Calculated properties

[PBE+D3] 14H-silicon carbide: electron effective mass = 0.47 m_e [experiment: SiC (α, P63mc): electron mass 0.6 m_e (averaged effective mass)]
[DFT-PBEsol] HfTiO4 (Pc), on the lattice of HfZrO4 (remark: doubtful): electron effective mass = 3.62 m_e
[DFT-r2SCAN] Pb2ZrSnO6 (I4/m): electron effective mass = 0.32 m_e
[DFT-r2SCAN] Pb3SnTi2O9 (Cmmm) (remark: doubtful): electron effective mass = 1.30 m_e
[DFT-PBE] germanium dioxide (GeO2) (C2221), -2% biaxial strain in the (001) plane: electron effective mass = 0.62 m_e
[DFT (LDA)] K4BeAs2 (R-3m): electron effective mass = 0.25 m_e
[rVV10] yttrium niobate (YNbO4) (P-4m2), at 6 GPa (remark: doubtful): electron effective mass = 0.62 m_e
[DFT (LDA)] RbNaH2O2 (Pm): electron effective mass = 0.50 m_e
[r2SCAN+D3(BJ)] ScNbS4 (I-4): electron effective mass = 1.47 m_e
[GFN1-xTB (tight binding)] h-boron nitride (P63/mmc): electron effective mass = 0.71 m_e
[PBE+D3] thortveitite-type indium disilicate, +2.4% uniaxial strain along [100]: electron effective mass = 0.35 m_e
[DFT-PBEsol] YTaO4 (Cmmm) (remark: doubtful): electron effective mass = 0.85 m_e
[DFT-PBEsol] Sr2HfTiO6 (P4/mmm), +1% uniaxial strain along [100]: electron effective mass = 0.62 m_e
[LAK] MgFBr (P63/mmc), -1.2% uniaxial strain along [1-100]: electron effective mass = 0.39 m_e
[DFT (LDA)] lithium hexafluorozirconate (Li2ZrF6) (P-31m) (remark: doubtful): electron effective mass = 4.34 m_e
[DFT (LDA)] zirconium germanate (ZrGeO4) (P-4m2), at 6 GPa: electron effective mass = 0.26 m_e
[optB88-vdW] Ga2AlPAs2 (I-4m2): electron effective mass = 0.06 m_e
[DFT-PBE] Sn2GeSiN4 (Pmc21): electron effective mass = 0.29 m_e
[DFT-r2SCAN] orthorhombic barium metaplumbate, +1% uniaxial strain along [100], other dimensions held: electron effective mass = 0.57 m_e
[DFT-PBEsol] germanium nitride (Ge3N4) (P31c), +2% biaxial strain in the (0001) plane: electron effective mass = 0.24 m_e
[DFT-PBE] Cd3HgZn2Te6 (Cm): electron effective mass = 0.04 m_e
[DFT-PBEsol] In2SiGeO7 (Cm): electron effective mass = 0.29 m_e
[DFT-PBE] YAlO3 (I4/mcm): electron effective mass = 0.64 m_e
[RPBE] Pb2SnTiO6 (P4/mmm) (remark: doubtful): electron effective mass = 0.79 m_e